Relaxed structures from a DFT study of Ir(acac)3 adsorbed on Ir(111) precovered with 3.7 CO per nm²

They can include metastable forms and reference structures, such as a clean host or a free molecule. Learned potentials proposed many of the starting structures, and made any amorphous part.

A slab (C21H21Ir151O12), relaxed in rev-vdW-DF2 with the first 100 atoms held:
205
Lattice="13.643 0 0 -6.8215 11.8152 0 0 0 32.5" pbc="T T F"
Ir 1.364 0.788 6
Ir 4.093 0.788 6
Ir 6.821 0.788 6
Ir 9.55 0.788 6
Ir 12.279 0.788 6
Ir 0 3.151 6
Ir 2.729 3.151 6
Ir 5.457 3.151 6
Ir 8.186 3.151 6
Ir 10.914 3.151 6
Ir -1.364 5.514 6
Ir 1.364 5.514 6
Ir 4.093 5.514 6
Ir 6.822 5.514 6
Ir 9.55 5.514 6
Ir -2.729 7.877 6
Ir 0 7.877 6
Ir 2.729 7.877 6
Ir 5.457 7.877 6
Ir 8.186 7.877 6
Ir -4.093 10.24 6
Ir -1.364 10.24 6
Ir 1.364 10.24 6
Ir 4.093 10.24 6
Ir 6.822 10.24 6
Ir 0 0 8.228
Ir 2.729 0 8.228
Ir 5.457 0 8.228
Ir 8.186 0 8.228
Ir 10.914 0 8.228
Ir -1.364 2.363 8.228
Ir 1.364 2.363 8.228
Ir 4.093 2.363 8.228
Ir 6.822 2.363 8.228
Ir 9.55 2.363 8.228
Ir -2.729 4.726 8.228
Ir 0 4.726 8.228
Ir 2.729 4.726 8.228
Ir 5.457 4.726 8.228
Ir 8.186 4.726 8.228
Ir -4.093 7.089 8.228
Ir -1.364 7.089 8.228
Ir 1.364 7.089 8.228
Ir 4.093 7.089 8.228
Ir 6.821 7.089 8.228
Ir -5.457 9.452 8.228
Ir -2.729 9.452 8.228
Ir 0 9.452 8.228
Ir 2.729 9.452 8.228
Ir 5.457 9.452 8.228
Ir 0 1.575 10.456
Ir 2.729 1.575 10.456
Ir 5.457 1.575 10.456
Ir 8.186 1.575 10.456
Ir 10.914 1.575 10.456
Ir -1.364 3.938 10.456
Ir 1.364 3.938 10.456
Ir 4.093 3.938 10.456
Ir 6.822 3.938 10.456
Ir 9.55 3.938 10.456
Ir -2.729 6.301 10.456
Ir 0 6.301 10.456
Ir 2.729 6.301 10.456
Ir 5.457 6.301 10.456
Ir 8.186 6.301 10.456
Ir -4.093 8.665 10.456
Ir -1.364 8.665 10.456
Ir 1.364 8.665 10.456
Ir 4.093 8.665 10.456
Ir 6.821 8.665 10.456
Ir -5.457 11.027 10.456
Ir -2.729 11.027 10.456
Ir 0 11.027 10.456
Ir 2.729 11.027 10.456
Ir 5.457 11.027 10.456
Ir 1.364 0.788 12.684
Ir 4.093 0.788 12.684
Ir 6.821 0.788 12.684
Ir 9.55 0.788 12.684
Ir 12.279 0.788 12.684
Ir 0 3.151 12.684
Ir 2.729 3.151 12.684
Ir 5.457 3.151 12.684
Ir 8.186 3.151 12.684
Ir 10.914 3.151 12.684
Ir -1.364 5.514 12.684
Ir 1.364 5.514 12.684
Ir 4.093 5.514 12.684
Ir 6.822 5.514 12.684
Ir 9.55 5.514 12.684
Ir -2.729 7.877 12.684
Ir 0 7.877 12.684
Ir 2.729 7.877 12.684
Ir 5.457 7.877 12.684
Ir 8.186 7.877 12.684
Ir -4.093 10.24 12.684
Ir -1.364 10.24 12.684
Ir 1.364 10.24 12.684
Ir 4.093 10.24 12.684
Ir 6.822 10.24 12.684
Ir -1.357 2.365 14.901
Ir 1.361 2.365 14.891
Ir 4.092 2.369 14.886
Ir 6.82 2.377 14.907
Ir 9.558 2.363 14.882
Ir -2.71 4.722 14.911
Ir -0.014 4.725 14.921
Ir 2.72 4.734 14.886
Ir 5.449 4.737 14.895
Ir 8.159 4.715 14.933
Ir -1.343 7.091 14.941
Ir 1.351 7.099 14.918
Ir 4.094 7.088 14.907
Ir 6.807 7.087 14.915
Ir 9.55 7.081 14.902
Ir -2.726 9.443 14.898
Ir 0.007 9.426 14.927
Ir 2.728 9.445 14.899
Ir -5.461 9.466 14.907
Ir 5.463 9.467 14.907
Ir -4.1 11.808 14.893
Ir -1.366 11.807 14.891
Ir 1.366 11.806 14.887
Ir 4.109 11.808 14.901
Ir 6.829 11.799 14.931
Ir 2.726 6.293 17.04
Ir -2.714 11.055 17.049
Ir 5.453 1.548 17.054
Ir 0.028 1.59 17.068
Ir 2.739 1.591 17.065
Ir 8.192 1.57 17.066
Ir 10.881 1.569 17.055
Ir 1.393 3.912 17.062
Ir 4.112 3.939 17.122
Ir 6.825 3.911 17.147
Ir 9.533 3.926 17.067
Ir -2.771 6.294 17.07
Ir 8.175 6.299 17.079
Ir -4.11 8.633 17.057
Ir 6.827 8.64 17.076
Ir 4.109 8.658 17.06
Ir 0.003 11.075 17.063
Ir 2.719 11.057 17.058
Ir 5.461 6.325 17.211
Ir -1.393 3.891 17.321
Ir 0.005 6.279 17.29
Ir -1.404 8.695 17.296
Ir 1.406 8.698 17.304
Ir -5.421 11.029 17.31
Ir 5.441 11.029 17.293
C -1.536 3.632 19.137
O 6.088 3.664 19.144
C 4.757 4.243 19.11
C 0.122 6.175 19.12
C 1.672 8.795 19.117
C -1.475 9.002 19.108
C -5.148 10.994 19.127
C 5.435 11.011 19.128
C 4.873 5.743 19.227
H 3.851 6.188 19.267
H -2.926 6.215 19.416
H 2.65 11.77 19.618
H 2.754 4.02 19.824
H 3.719 2.53 19.962
H -4.02 7.477 20
C 3.752 3.623 20.069
O 8.474 5.081 20.188
H 4.604 8.216 20.211
O -1.498 9.221 20.249
O -1.64 3.457 20.279
O 0.189 6.111 20.278
C -3.401 6.628 20.335
H 6.373 8.226 20.327
O 1.853 8.848 20.265
O -4.96 10.966 20.273
O 5.462 10.988 20.288
C 5.542 6.281 20.42
O 8.382 2.34 20.522
C 9.426 0.259 20.685
C 5.458 7.744 20.715
H 10.333 0.842 20.89
C 8.22 1.112 20.898
Ir 7.096 3.8 20.923
C 9.382 5.582 20.964
H -2.616 6.983 21.01
H 3.979 3.873 21.116
O 6.122 5.564 21.289
H 2.583 11.167 21.298
C 7.051 0.57 21.44
H 3.901 0.527 21.541
H 0.232 11.313 21.631
O 5.723 2.548 21.706
C 5.889 1.273 21.786
H 5.419 7.915 21.798
C 4.692 0.531 22.309
C 9.619 5.262 22.308
H -1.89 11.306 22.555
O 7.825 3.764 22.784
H -3.171 5.758 22.767
C 8.888 4.4 23.13
H 4.287 1.045 23.192
C 9.319 4.147 24.547
H 9.736 3.13 24.621
H 10.081 4.862 24.876
H 8.449 4.193 25.215

A slab (C21H21Ir151O12), relaxed in rev-vdW-DF2 with the first 100 atoms held:
205
Lattice="13.643 0 0 -6.8215 11.8152 0 0 0 32.5" pbc="T T F"
Ir 1.364 0.788 6
Ir 4.093 0.788 6
Ir 6.821 0.788 6
Ir 9.55 0.788 6
Ir 12.279 0.788 6
Ir 0 3.151 6
Ir 2.729 3.151 6
Ir 5.457 3.151 6
Ir 8.186 3.151 6
Ir 10.914 3.151 6
Ir -1.364 5.514 6
Ir 1.364 5.514 6
Ir 4.093 5.514 6
Ir 6.822 5.514 6
Ir 9.55 5.514 6
Ir -2.729 7.877 6
Ir 0 7.877 6
Ir 2.729 7.877 6
Ir 5.457 7.877 6
Ir 8.186 7.877 6
Ir -4.093 10.24 6
Ir -1.364 10.24 6
Ir 1.364 10.24 6
Ir 4.093 10.24 6
Ir 6.822 10.24 6
Ir 0 0 8.228
Ir 2.729 0 8.228
Ir 5.457 0 8.228
Ir 8.186 0 8.228
Ir 10.914 0 8.228
Ir -1.364 2.363 8.228
Ir 1.364 2.363 8.228
Ir 4.093 2.363 8.228
Ir 6.822 2.363 8.228
Ir 9.55 2.363 8.228
Ir -2.729 4.726 8.228
Ir 0 4.726 8.228
Ir 2.729 4.726 8.228
Ir 5.457 4.726 8.228
Ir 8.186 4.726 8.228
Ir -4.093 7.089 8.228
Ir -1.364 7.089 8.228
Ir 1.364 7.089 8.228
Ir 4.093 7.089 8.228
Ir 6.821 7.089 8.228
Ir -5.457 9.452 8.228
Ir -2.729 9.452 8.228
Ir 0 9.452 8.228
Ir 2.729 9.452 8.228
Ir 5.457 9.452 8.228
Ir 0 1.575 10.456
Ir 2.729 1.575 10.456
Ir 5.457 1.575 10.456
Ir 8.186 1.575 10.456
Ir 10.914 1.575 10.456
Ir -1.364 3.938 10.456
Ir 1.364 3.938 10.456
Ir 4.093 3.938 10.456
Ir 6.822 3.938 10.456
Ir 9.55 3.938 10.456
Ir -2.729 6.301 10.456
Ir 0 6.301 10.456
Ir 2.729 6.301 10.456
Ir 5.457 6.301 10.456
Ir 8.186 6.301 10.456
Ir -4.093 8.665 10.456
Ir -1.364 8.665 10.456
Ir 1.364 8.665 10.456
Ir 4.093 8.665 10.456
Ir 6.821 8.665 10.456
Ir -5.457 11.027 10.456
Ir -2.729 11.027 10.456
Ir 0 11.027 10.456
Ir 2.729 11.027 10.456
Ir 5.457 11.027 10.456
Ir 1.364 0.788 12.684
Ir 4.093 0.788 12.684
Ir 6.821 0.788 12.684
Ir 9.55 0.788 12.684
Ir 12.279 0.788 12.684
Ir 0 3.151 12.684
Ir 2.729 3.151 12.684
Ir 5.457 3.151 12.684
Ir 8.186 3.151 12.684
Ir 10.914 3.151 12.684
Ir -1.364 5.514 12.684
Ir 1.364 5.514 12.684
Ir 4.093 5.514 12.684
Ir 6.822 5.514 12.684
Ir 9.55 5.514 12.684
Ir -2.729 7.877 12.684
Ir 0 7.877 12.684
Ir 2.729 7.877 12.684
Ir 5.457 7.877 12.684
Ir 8.186 7.877 12.684
Ir -4.093 10.24 12.684
Ir -1.364 10.24 12.684
Ir 1.364 10.24 12.684
Ir 4.093 10.24 12.684
Ir 6.822 10.24 12.684
Ir 2.734 0 14.886
Ir 5.458 0.002 14.9
Ir 13.638 0.003 14.897
Ir -1.373 2.379 14.91
Ir 1.369 2.362 14.892
Ir 4.099 2.35 14.895
Ir 6.812 2.352 14.909
Ir 9.56 2.38 14.913
Ir -0.017 4.724 14.896
Ir 2.733 4.722 14.896
Ir 5.444 4.711 14.929
Ir 8.19 4.72 14.9
Ir 10.913 4.72 14.933
Ir -4.084 7.101 14.91
Ir -1.375 7.107 14.913
Ir 1.355 7.095 14.884
Ir 4.106 7.091 14.911
Ir 6.819 7.082 14.91
Ir -2.729 9.439 14.916
Ir -5.449 9.45 14.895
Ir -0.005 9.45 14.894
Ir 2.731 9.472 14.899
Ir 5.454 9.48 14.916
Ir 1.377 11.813 14.901
Ir 4.093 11.812 14.931
Ir 1.357 3.96 17.039
Ir -2.734 11.036 17.043
Ir -0.003 11.039 17.048
Ir -5.436 11.062 17.049
Ir 0.031 1.583 17.053
Ir 8.182 1.572 17.055
Ir 10.913 1.586 17.075
Ir 6.813 3.931 17.061
Ir 4.068 3.964 17.111
Ir -2.731 6.31 17.073
Ir 0.023 6.309 17.064
Ir 2.713 6.317 17.061
Ir 5.446 6.296 17.134
Ir 8.167 6.3 17.061
Ir 1.375 8.635 17.061
Ir 4.086 8.637 17.069
Ir 6.816 8.656 17.053
Ir 5.473 1.547 17.203
Ir 2.75 1.607 17.154
Ir -1.343 3.944 17.315
Ir 9.513 3.937 17.319
Ir -4.121 8.661 17.309
Ir -1.335 8.667 17.313
Ir 2.708 11.013 17.306
Ir 5.49 11.041 17.3
C 3.35 2.119 19.148
O 3.527 3.548 19.132
C -1.146 3.972 19.142
C -4.198 8.764 19.137
C -1.166 8.823 19.132
C 2.634 10.869 19.13
C 5.695 11.251 19.112
C 9.368 4.016 19.151
C 4.678 1.421 19.27
H 6.682 8.399 19.251
H 4.554 0.353 19.5
O 5.35 6.025 19.518
C 5.912 1.942 19.828
H 1.288 2.17 19.797
H 0.002 11.787 19.842
H 2.085 0.591 19.998
H 7.968 1.345 20.031
C 2.23 1.679 20.08
O 6.184 3.171 20.115
C 5.136 7.181 20.141
C 6.963 0.97 20.275
O -1.013 3.996 20.295
O 9.284 4.073 20.307
H 0.912 7.024 20.312
C 6.315 8.075 20.255
O -4.242 8.849 20.296
O -1.06 8.961 20.282
O 2.598 10.755 20.288
O 5.829 11.407 20.257
Ir 4.665 4.399 20.61
C 3.923 7.539 20.704
H 7.138 7.497 20.7
H 6.107 8.97 20.851
C 2.86 6.659 21.023
H 3.796 8.584 20.988
H 2.462 1.935 21.122
O 3.014 5.396 21.179
C 1.478 7.174 21.249
H 6.903 0.901 21.377
H 1.469 8.247 21.473
O 4.168 2.907 21.854
O 5.918 5.245 21.939
H 0.967 6.602 22.035
H 4.379 0.584 23.024
C 4.778 2.689 22.972
C 6.32 4.66 23.007
H 8.361 5.253 23.095
C 5.804 3.459 23.524
C 4.283 1.46 23.684
C 7.448 5.367 23.702
H 7.233 6.443 23.769
H 3.212 1.572 23.913
H 6.233 3.105 24.459
H 4.832 1.276 24.614
H 7.634 4.963 24.703

A slab (C21H21Ir151O12), relaxed in rev-vdW-DF2 with the first 100 atoms held:
205
Lattice="13.643 0 0 -6.8215 11.8152 0 0 0 32.5" pbc="T T F"
Ir 1.364 0.788 6
Ir 4.093 0.788 6
Ir 6.821 0.788 6
Ir 9.55 0.788 6
Ir 12.279 0.788 6
Ir 0 3.151 6
Ir 2.729 3.151 6
Ir 5.457 3.151 6
Ir 8.186 3.151 6
Ir 10.914 3.151 6
Ir -1.364 5.514 6
Ir 1.364 5.514 6
Ir 4.093 5.514 6
Ir 6.822 5.514 6
Ir 9.55 5.514 6
Ir -2.729 7.877 6
Ir 0 7.877 6
Ir 2.729 7.877 6
Ir 5.457 7.877 6
Ir 8.186 7.877 6
Ir -4.093 10.24 6
Ir -1.364 10.24 6
Ir 1.364 10.24 6
Ir 4.093 10.24 6
Ir 6.822 10.24 6
Ir 0 0 8.228
Ir 2.729 0 8.228
Ir 5.457 0 8.228
Ir 8.186 0 8.228
Ir 10.914 0 8.228
Ir -1.364 2.363 8.228
Ir 1.364 2.363 8.228
Ir 4.093 2.363 8.228
Ir 6.822 2.363 8.228
Ir 9.55 2.363 8.228
Ir -2.729 4.726 8.228
Ir 0 4.726 8.228
Ir 2.729 4.726 8.228
Ir 5.457 4.726 8.228
Ir 8.186 4.726 8.228
Ir -4.093 7.089 8.228
Ir -1.364 7.089 8.228
Ir 1.364 7.089 8.228
Ir 4.093 7.089 8.228
Ir 6.821 7.089 8.228
Ir -5.457 9.452 8.228
Ir -2.729 9.452 8.228
Ir 0 9.452 8.228
Ir 2.729 9.452 8.228
Ir 5.457 9.452 8.228
Ir 0 1.575 10.456
Ir 2.729 1.575 10.456
Ir 5.457 1.575 10.456
Ir 8.186 1.575 10.456
Ir 10.914 1.575 10.456
Ir -1.364 3.938 10.456
Ir 1.364 3.938 10.456
Ir 4.093 3.938 10.456
Ir 6.822 3.938 10.456
Ir 9.55 3.938 10.456
Ir -2.729 6.301 10.456
Ir 0 6.301 10.456
Ir 2.729 6.301 10.456
Ir 5.457 6.301 10.456
Ir 8.186 6.301 10.456
Ir -4.093 8.665 10.456
Ir -1.364 8.665 10.456
Ir 1.364 8.665 10.456
Ir 4.093 8.665 10.456
Ir 6.821 8.665 10.456
Ir -5.457 11.027 10.456
Ir -2.729 11.027 10.456
Ir 0 11.027 10.456
Ir 2.729 11.027 10.456
Ir 5.457 11.027 10.456
Ir 1.364 0.788 12.684
Ir 4.093 0.788 12.684
Ir 6.821 0.788 12.684
Ir 9.55 0.788 12.684
Ir 12.279 0.788 12.684
Ir 0 3.151 12.684
Ir 2.729 3.151 12.684
Ir 5.457 3.151 12.684
Ir 8.186 3.151 12.684
Ir 10.914 3.151 12.684
Ir -1.364 5.514 12.684
Ir 1.364 5.514 12.684
Ir 4.093 5.514 12.684
Ir 6.822 5.514 12.684
Ir 9.55 5.514 12.684
Ir -2.729 7.877 12.684
Ir 0 7.877 12.684
Ir 2.729 7.877 12.684
Ir 5.457 7.877 12.684
Ir 8.186 7.877 12.684
Ir -4.093 10.24 12.684
Ir -1.364 10.24 12.684
Ir 1.364 10.24 12.684
Ir 4.093 10.24 12.684
Ir 6.822 10.24 12.684
Ir -1.347 2.358 14.923
Ir 1.358 2.361 14.905
Ir 4.088 2.368 14.89
Ir 6.821 2.378 14.906
Ir 9.563 2.359 14.887
Ir -2.718 4.72 14.895
Ir -0.015 4.715 14.932
Ir 2.72 4.729 14.891
Ir 5.448 4.738 14.895
Ir 8.16 4.713 14.928
Ir -1.338 7.071 14.911
Ir 1.358 7.096 14.914
Ir 4.095 7.089 14.905
Ir 6.807 7.086 14.916
Ir 9.541 7.078 14.897
Ir -2.727 9.445 14.89
Ir 0.02 9.432 14.906
Ir 2.729 9.444 14.898
Ir 5.463 9.464 14.906
Ir 8.177 9.464 14.897
Ir -4.107 11.811 14.899
Ir -1.368 11.813 14.888
Ir 1.369 11.808 14.883
Ir 4.117 11.81 14.907
Ir -6.814 11.811 14.961
Ir 2.722 6.303 17.042
Ir 5.456 1.542 17.052
Ir 2.771 1.593 17.064
Ir 8.186 1.563 17.065
Ir 10.87 1.571 17.061
Ir 1.414 3.946 17.067
Ir 4.123 3.936 17.13
Ir 6.828 3.915 17.147
Ir 9.525 3.932 17.063
Ir -2.76 6.318 17.056
Ir 8.175 6.298 17.081
Ir -4.08 8.642 17.051
Ir 6.828 8.634 17.073
Ir -1.39 8.68 17.063
Ir 4.097 8.652 17.063
Ir -2.694 11.019 17.061
Ir -0.012 11.052 17.064
Ir 2.71 11.059 17.056
Ir 5.456 6.335 17.212
Ir 0.034 1.603 17.275
Ir -1.422 3.94 17.301
Ir -0.008 6.312 17.302
Ir 1.372 8.713 17.319
Ir -5.399 10.995 17.307
Ir 5.426 11.005 17.286
C 0.269 1.718 19.101
O 6.14 3.743 19.148
C -1.761 3.901 19.113
C 4.781 4.255 19.114
C 0.076 6.283 19.136
C 1.505 8.942 19.132
C -5.097 10.807 19.113
C 5.428 10.904 19.118
C 4.823 5.759 19.219
H 3.778 6.153 19.223
H -2.954 6.675 19.459
H 10.27 0.993 19.688
H -4.234 7.844 19.795
H 2.8 3.942 19.859
H 3.829 2.494 19.968
C 3.818 3.586 20.084
H 4.414 8.224 20.108
O 0.43 1.789 20.248
O 8.427 5.429 20.159
O -1.981 3.88 20.252
O 0.129 6.263 20.296
C -3.566 7.111 20.278
O 1.603 9.106 20.28
O -4.898 10.68 20.25
O 5.474 10.85 20.277
C 5.419 6.341 20.427
O 8.588 2.685 20.487
C 9.802 0.698 20.642
H 6.132 8.331 20.562
C 5.193 7.782 20.743
H 2.838 11.427 20.666
C 8.515 1.437 20.816
Ir 7.175 4.017 20.905
C 9.278 6.03 20.931
H -2.896 7.623 20.978
H 4.052 3.835 21.13
H 4.34 0.359 21.327
C 7.386 0.785 21.32
O 6.044 5.669 21.302
H 10.498 0.987 21.447
H 0.646 11.523 21.459
C 6.177 1.385 21.699
O 5.919 2.646 21.683
H 4.943 7.903 21.807
C 5.033 0.529 22.168
C 9.523 5.763 22.285
H -1.444 11.366 22.525
H -3.33 6.353 22.747
O 7.919 4.061 22.758
H 4.473 1.044 22.959
C 8.894 4.824 23.106
C 9.351 4.626 24.524
H 9.967 3.715 24.581
H 9.95 5.472 24.88
H 8.483 4.479 25.179

A slab (C21H21Ir151O12), relaxed in rev-vdW-DF2 with the first 100 atoms held:
205
Lattice="13.643 0 0 -6.8215 11.8152 0 0 0 32.5" pbc="T T F"
Ir 1.364 0.788 6
Ir 4.093 0.788 6
Ir 6.821 0.788 6
Ir 9.55 0.788 6
Ir 12.279 0.788 6
Ir 0 3.151 6
Ir 2.729 3.151 6
Ir 5.457 3.151 6
Ir 8.186 3.151 6
Ir 10.914 3.151 6
Ir -1.364 5.514 6
Ir 1.364 5.514 6
Ir 4.093 5.514 6
Ir 6.822 5.514 6
Ir 9.55 5.514 6
Ir -2.729 7.877 6
Ir 0 7.877 6
Ir 2.729 7.877 6
Ir 5.457 7.877 6
Ir 8.186 7.877 6
Ir -4.093 10.24 6
Ir -1.364 10.24 6
Ir 1.364 10.24 6
Ir 4.093 10.24 6
Ir 6.822 10.24 6
Ir 0 0 8.228
Ir 2.729 0 8.228
Ir 5.457 0 8.228
Ir 8.186 0 8.228
Ir 10.914 0 8.228
Ir -1.364 2.363 8.228
Ir 1.364 2.363 8.228
Ir 4.093 2.363 8.228
Ir 6.822 2.363 8.228
Ir 9.55 2.363 8.228
Ir -2.729 4.726 8.228
Ir 0 4.726 8.228
Ir 2.729 4.726 8.228
Ir 5.457 4.726 8.228
Ir 8.186 4.726 8.228
Ir -4.093 7.089 8.228
Ir -1.364 7.089 8.228
Ir 1.364 7.089 8.228
Ir 4.093 7.089 8.228
Ir 6.821 7.089 8.228
Ir -5.457 9.452 8.228
Ir -2.729 9.452 8.228
Ir 0 9.452 8.228
Ir 2.729 9.452 8.228
Ir 5.457 9.452 8.228
Ir 0 1.575 10.456
Ir 2.729 1.575 10.456
Ir 5.457 1.575 10.456
Ir 8.186 1.575 10.456
Ir 10.914 1.575 10.456
Ir -1.364 3.938 10.456
Ir 1.364 3.938 10.456
Ir 4.093 3.938 10.456
Ir 6.822 3.938 10.456
Ir 9.55 3.938 10.456
Ir -2.729 6.301 10.456
Ir 0 6.301 10.456
Ir 2.729 6.301 10.456
Ir 5.457 6.301 10.456
Ir 8.186 6.301 10.456
Ir -4.093 8.665 10.456
Ir -1.364 8.665 10.456
Ir 1.364 8.665 10.456
Ir 4.093 8.665 10.456
Ir 6.821 8.665 10.456
Ir -5.457 11.027 10.456
Ir -2.729 11.027 10.456
Ir 0 11.027 10.456
Ir 2.729 11.027 10.456
Ir 5.457 11.027 10.456
Ir 1.364 0.788 12.684
Ir 4.093 0.788 12.684
Ir 6.821 0.788 12.684
Ir 9.55 0.788 12.684
Ir 12.279 0.788 12.684
Ir 0 3.151 12.684
Ir 2.729 3.151 12.684
Ir 5.457 3.151 12.684
Ir 8.186 3.151 12.684
Ir 10.914 3.151 12.684
Ir -1.364 5.514 12.684
Ir 1.364 5.514 12.684
Ir 4.093 5.514 12.684
Ir 6.822 5.514 12.684
Ir 9.55 5.514 12.684
Ir -2.729 7.877 12.684
Ir 0 7.877 12.684
Ir 2.729 7.877 12.684
Ir 5.457 7.877 12.684
Ir 8.186 7.877 12.684
Ir -4.093 10.24 12.684
Ir -1.364 10.24 12.684
Ir 1.364 10.24 12.684
Ir 4.093 10.24 12.684
Ir 6.822 10.24 12.684
Ir -0.009 0.015 14.896
Ir 2.731 0.012 14.907
Ir 8.177 0.001 14.924
Ir 10.912 -0.001 14.899
Ir -1.362 2.374 14.918
Ir 4.088 2.357 14.915
Ir 6.837 2.351 14.906
Ir 9.548 2.353 14.894
Ir -2.721 4.712 14.9
Ir -0.008 4.723 14.904
Ir 2.727 4.722 14.91
Ir 5.459 4.734 14.901
Ir 8.188 4.726 14.892
Ir -4.099 7.103 14.897
Ir -1.364 7.085 14.875
Ir 1.374 7.086 14.886
Ir 4.104 7.095 14.919
Ir 6.802 7.085 14.909
Ir -5.452 9.441 14.912
Ir -2.743 9.444 14.897
Ir 5.441 9.446 14.909
Ir 0 9.457 14.892
Ir 2.737 9.455 14.901
Ir -1.343 11.805 14.905
Ir 1.386 2.384 14.97
Ir 5.45 1.58 17.048
Ir -2.754 6.312 17.03
Ir -1.364 8.632 17.044
Ir 1.354 8.646 17.047
Ir -5.466 11.031 17.048
Ir -2.735 11.021 17.048
Ir 0.026 1.602 17.071
Ir 4.105 3.925 17.07
Ir 6.827 3.945 17.06
Ir 9.552 3.945 17.059
Ir 0.014 6.304 17.105
Ir 2.726 6.304 17.052
Ir 8.189 6.283 17.064
Ir 6.823 8.688 17.065
Ir 2.704 11.003 17.062
Ir 10.932 1.598 17.166
Ir -1.392 3.948 17.204
Ir 1.382 3.967 17.159
Ir 5.486 11.044 17.17
Ir 2.751 1.558 17.271
Ir 8.181 1.599 17.288
Ir 5.479 6.276 17.325
Ir -4.095 8.658 17.328
Ir 4.082 8.679 17.303
Ir -0.025 10.99 17.315
C 11.45 0.329 18.661
C 8.28 1.644 19.119
C 0.018 5.66 19.103
C -3.982 8.522 19.149
C 3.966 8.769 19.135
C -0.104 10.742 19.132
O 1.16 4.777 19.158
C -1.261 4.859 19.188
H -2.129 5.567 19.152
C 5.547 6.104 19.151
H 3.5 0.262 19.548
C 2.934 1.203 19.546
H 5.615 1.405 19.476
H -5.363 10.691 19.453
O 11.348 0.271 19.848
C 1.547 0.988 19.937
H -0.711 7.53 19.861
H 10.01 4.043 20.049
H 1.061 7.347 19.995
C 3.745 2.287 20.08
C 0.101 6.82 20.083
O 0.717 1.912 20.198
C -5.744 11.41 20.199
O 8.323 1.654 20.279
C 5.211 2.074 20.253
H 5.751 3.027 20.254
O 5.597 5.983 20.305
O -3.898 8.431 20.307
O 3.889 8.828 20.291
O -0.173 10.582 20.282
H 6.807 11.363 20.254
C -1.506 4.078 20.402
O 3.307 3.385 20.542
H 10.725 2.528 20.678
C 10.757 3.628 20.739
Ir 1.364 3.696 20.862
H -0.016 6.475 21.123
H 5.371 1.575 21.227
H -5.318 11.108 21.174
O -0.616 3.838 21.276
O 2.04 5.408 21.657
H 10.52 3.903 21.778
H 4.116 6.916 22.514
O 1.61 2.613 22.551
C 2.593 5.459 22.816
H 2.524 7.601 22.847
C 3.211 6.792 23.129
C 2.179 3.104 23.6
C 2.66 4.409 23.749
H 3.48 6.881 24.188
H 2.909 1.255 24.395
C 2.31 2.116 24.727
H 3.139 4.642 24.699
H 1.315 1.732 24.994
H 2.778 2.561 25.612
